Crystal  Space group  Theory  Calculated E_gap [eV]
trigonal IrPdLaO6  P-31c  r²SCAN  0.39
monoclinic Sn3BF9  P21/c  HSE  5.40
orthorhombic Rh2RuNi  Pmmm  HSE  0.00
tetragonal PbCs2F4  I4/mmm  HSE  4.53